Calculations on a titanium adatom on iridium (110) with transition-state theory on RPBE with PBEsol's prefactor (remark: the same calculation in r2SCAN+rVV10 missed its lab check on barriers; the prefactor is assumed, and may be tenfold off) yield a kex per path, adatom ↔ surface atom (T = 25 °C) of 0.22 s⁻¹, a kex per path, adatom ↔ surface atom (T = 100 °C) of 89 s⁻¹, a kex per path, adatom ↔ surface atom (T = 250 °C) of 84000 s⁻¹ and a kex per path, adatom ↔ surface atom (T = 400 °C) of 3.8e+06 s⁻¹.